Calculated properties

- MoO2(CH3)F on the (110) surface of molybdenum: rev-vdW-DF2 shortest bond from adsorbate Mo to surface Mo 2.50 Å, shortest bond from adsorbate C to surface Mo 2.29 Å, shortest bond from adsorbate H to surface Mo 2.12 Å, shortest bond from adsorbate O to surface Mo 2.10 Å, Mo-C bond length within the adsorbate 2.48 Å, longest C-H bond length within the adsorbate 1.15 Å